Simulation summary

We ran r2SCAN meta-GGA on Ho<sub>2</sub>ScIr<sub>2</sub>Si<sub>3</sub> [Cmcm, orthorhombic] and found that its calculated density is 9.69 g/cm^3, its E<sub>compound</sub> − E<sub>competing</sub> phases is 35 meV/atom and its total density of states (TDOS) at E<sub>F</sub> is 0.40 per eV per atom.

We ran r2SCAN meta-GGA on MgNi2 [P63/mmc] and found that its calculated density is 6.11 g/cm^3, its E<sub>compound</sub> − E<sub>competing</sub> phases is -62 meV/atom, its atomisation energy per atom is 3.84 eV atom⁻¹ and its total density of states (TDOS) at E<sub>F</sub> is 1.05 per eV per atom.

When Sr<sub>5</sub>V<sub>3</sub>O<sub>13</sub> [P-6, hexagonal] is calculated with r2SCAN meta-GGA, the calculated density is 4.06 g/cm^3, the E<sub>compound</sub> − E<sub>competing</sub> phases is 6 meV/atom and the atomisation energy per atom is 5.90 eV atom⁻¹.

We ran r2SCAN+U on Ba2ZnNiO5 [P-62m] and found that its calculated density is 5.98 g/cm^3 and its E<sub>compound</sub> − E<sub>competing</sub> phases is 66 meV/atom.